We ran SG4 on InAlO₂ in R3̄m, No. 166 and found that its computed gap between filled and empty levels is 0.000 eV.

We ran DFT-HSE06 on the (10-10) surface of W3Mo3Al2 in R32 (4.0 Å film) and found that its computed band gap is 0.00 eV.

We ran DFT-PBEsol on a neutral Li vacancy in KNaLi2S2 in P4mm (24-atom cell) and found that its net spin moment of the cell is 1 μB and its largest spin moment on one atom is 0.184 μB.

When a (101̄0) thin film of CoAuSn₄ (roughly 8 Å in thickness, a {211} face of the cubic parent, outermost tin substituted with antimony) is calculated with HSE12s (remark: doubtful: a label or description may not fit the structure that was computed), the density of states within about 0.2 eV of the Fermi level is 0.392 states/eV per atom.

When a neutral missing Ta atom (site 3 of 3) in Ta₃Mo in I4/mmm, No. 139 (molybdenum-rich, 32 atoms/cell) is calculated with TM (remark: doubtful: it includes the strain energy of another functional's geometry), the formation energy is 3.09 eV.

We ran DFT-r2SCAN on a Pt dopant on a Fe site in Be₁₂Fe in I4/mmm, No. 139 (site fraction 1/4) and found that its substitution energy is -1.53 eV.

When a Sb dopant on a Si site in MoNi₂Si₂ in P4/mbm, No. 127 (site fraction 1/12) is calculated with optB86b-vdW (remark: doubtful: it includes the strain energy of another functional's geometry), the substitution energy is 2.42 eV.

We ran DFT-HSE06 on a Ga dopant on a Bi site in Bi₂O₂Te in I4/mmm, No. 139 (site fraction 1/10) and found that its density of states within about 0.4 eV of the Fermi level is 0.019 states/eV per atom.

We ran OFR2 on HgC₄N₂H₄Br₂ in C2/m, No. 12 and found that its computed smallest direct gap is 2.414 eV.

We ran vdW-DF-cx on the (001) surface of Sc₂As in P4/nmm, No. 129 (slab thickness = 14.8 Å) (remark: doubtful: it includes the strain energy of another functional's geometry) and found that its surface energy is 1.27 J/m2.

We ran vdW-DF3-opt2 on a two-dimensional crystal of HfTaSe in P4/nmm, No. 129 (1L) (remark: doubtful: it includes the strain energy of another functional's geometry) and found that its formation energy is -0.72 eV/atom.

When LaAl₂Sn₂ in Fmmm, No. 69 is calculated with WC, the density of states within about 0.4 eV of the Fermi level is 0.691 states/eV per atom.

When the (100) surface of DyCuSb2 in P4/nmm (4.3 Å film) is calculated with DFT-PBEsol, the work function is 3.85 eV.

We ran DFT-HSE06 on Cd₅Hg₇S₁₀Se₂ in Pm, No. 6 (remark: doubtful: it includes the strain energy of another functional's geometry) and found that its energy of mixing from Cd6S5Se and Hg6S5Se in the R3m structure is 0.299 meV/atom.

We ran DFT-r2SCAN on the (11-20) surface of KO3Br in R3m (5.9 Å film) and found that its electron affinity is 2.00 eV.

When the (100) surface of CaZrV₂O₈ in I4̄m2, No. 119 (slab thickness = 10.5 Å) is calculated with LDA+U, the ionization potential is 7.46 eV.

When the (100) surface of AgInGeO4 in I-4 (10.8 Å film) is calculated with DFT-HSE06, the computed smallest direct gap is 2.295 eV.

We ran DFT-r2SCAN on the (10-10) surface of BaMgAu2 in R-3m (8.1 Å film) and found that its mean distance to the nearest neighbour is 2.862 Å, its distance between the film's outermost nuclei is 6.878 Å and its shortest distance between two atoms is 2.667 Å.

When the (110) surface of Ti₂CrRh in P4/mmm, No. 123 (slab thickness = 8.5 Å) is calculated with DFT-r2SCAN, the density of states within about 0.2 eV of the Fermi level is 0.801 states/eV per atom, the spin polarisation near the Fermi level is -55.26 % and the largest spin moment on one atom is 3.218 μB.

When Ba₃Sr₃SnGeO₂ in R3̄m, No. 166 is calculated with DFT-r2SCAN (remark: doubtful: the cell and its end members may not have kept one structure), the energy of mixing from Ba3Sr3Sn2O2 and Ba3Sr3Ge2O2 in the R-3m structure is 3.434 meV/atom.

When the (0001) surface of Sc₄Ir₃ in R3̄m, No. 166 (slab thickness = 7.3 Å) is calculated with HSE12s, the density of states within about 0.2 eV of the Fermi level is 0.572 states/eV per atom.

We ran PET-OMat-S (machine-learned potential) on an Ir dopant on a Co site in MoCoGa in F4̄3m, No. 216 (site fraction 1/8) and found that its substitution energy is -0.06 eV.

We ran r²SCAN+rVV10 on PbBiPO₅ in P1̄, No. 2 and found that its computed band gap is 3.80 eV.

When ZrTi₂Co₂Si₃ in Cmcm, No. 63 is calculated with MACE-MPA-0 (machine-learned potential), the transverse speed of sound in a polycrystal is 3.860 km/s and the elastic Debye temperature is 528.0 K.

When SnSbTe3 in P21/m is calculated with rVV10 (remark: without LO-TO splitting), the highest zone-center phonon is 151 cm-1.

When HfTa₂NbC₄ in R3m, No. 160 is calculated with DFT-PBEsol, the bulk modulus is 314 GPa.

We ran optB86b-vdW on HfTi₇Zn₄N₄ in Aem2, No. 39 (pair in the far arrangement) and found that its density of states within about 0.4 eV of the Fermi level is 0.543 states/eV per atom.

When the (001) surface of La5Pt2 in C2/c (7.2 Å film) is calculated with DFT-PBEsol, the surface energy is 0.95 J/m2.

When a neutral P interstitial in Al6PAsSb4 in P1 (48-atom cell) is calculated with N12, the net spin moment of the cell is 1 μB and the largest spin moment on one atom is 0.247 μB.

We ran DFT-r2SCAN on the (11-20) surface of YNi2In in R-3m (6.6 Å film) and found that its work function is 3.91 eV.

We ran rVV10 on a two-dimensional crystal of orthorhombic SiAs₂ (3-layer slab) and found that its cleavage energy is 0.44 J/m2.

We ran PET-OMat-S (machine-learned potential) on the (0001) surface of Ag3InGa3 in P63/mmc (9.5 Å film) and found that its surface energy is 0.42 J/m2.